cubic Laves phase ZrMo2 by the RPA on a reaction (on r2SCAN's orbitals) → energy released on reaction with solid S (RPA) 3.29 eV per S atom
A15 Mo3Ge by the RPA on a reaction (on r2SCAN's orbitals) → energy released on reaction with solid S (RPA) 1.34 eV per S atom
β-molybdenum monoboride (Cmcm, orthorhombic) by the RPA on a reaction (on r2SCAN's orbitals) → energy released on reaction with solid S (RPA) 1.07 eV per S atom